DFT results

Within r²SCAN, the tantalum vanadium gallium carbide TaV₃Ga₂C₂ (P3m1) is found to have an elastic constant C11 of 343 GPa, an elastic constant C12 of 93.9 GPa, an elastic constant C13 of 131 GPa, an elastic constant C33 of 318 GPa, an elastic constant C44 of 150 GPa and an elastic constant C14 of -3.7 GPa.
Ba₈N₂S (C2/m) was studied in r2SCAN+rVV10, where its elastic constant C44 equals 4.9 GPa, its elastic constant C55 equals 5.5 GPa, its elastic constant C66 equals 5.1 GPa, its elastic constant C15 equals -0.2 GPa, its elastic constant C25 equals -2.0 GPa and its elastic constant C35 equals -0.5 GPa.
Within r2SCAN+U, the barium zinc chromium fluoride BaZnCrF₇ (P2₁/c) is found to have an elastic constant C11 of 90.2 GPa, an elastic constant C12 of 51.4 GPa, an elastic constant C13 of 48.0 GPa, an elastic constant C22 of 103 GPa, an elastic constant C23 of 44.6 GPa and an elastic constant C33 of 123 GPa.
Within r²SCAN, Hf₂CuZn intermetallic (Fm3̄m) is found to have an elastic constant C11 of 164 GPa, an elastic constant C12 of 114 GPa and an elastic constant C44 of 67.3 GPa.
Within r2SCAN+rVV10, Ba8As3P2 (P2/m) is found to have an elastic constant C44 of 15.3 GPa, an elastic constant C55 of 16.1 GPa, an elastic constant C66 of 7.2 GPa, an elastic constant C15 of -3.4 GPa, an elastic constant C25 of 4.6 GPa and an elastic constant C35 of 1.4 GPa.
Within r²SCAN, Zr₇O₈N₄ (P1) is found to have an elastic constant C11 of 321 GPa, an elastic constant C12 of 167 GPa, an elastic constant C13 of 167 GPa, an elastic constant C22 of 324 GPa, an elastic constant C23 of 155 GPa and an elastic constant C33 of 318 GPa.
Within r²SCAN, Ti₂Al intermetallic (Cmcm) is found to have an elastic constant C44 of 57.5 GPa, an elastic constant C55 of 81.1 GPa and an elastic constant C66 of 72.3 GPa.
La₄Pt₃Au intermetallic (Pmm2) was studied in r²SCAN, where its elastic constant C11 equals 108 GPa, its elastic constant C12 equals 65.3 GPa, its elastic constant C13 equals 70.8 GPa, its elastic constant C22 equals 106 GPa, its elastic constant C23 equals 83.9 GPa and its elastic constant C33 equals 106 GPa.